- tungsten (110) surface with a quarter of its top-layer atoms replaced by nickel: r²SCAN+rVV10 (remark: the added element's arrangement is assumed) εd − EF of surface-layer Ni -1.64 eV, εd − EF of surface-layer W -0.04 eV
- Cu(100) covered with two pseudomorphic monolayers of Ni: PBEsol (remark: the added element's arrangement is assumed) εd − EF of surface-layer Ni -1.41 eV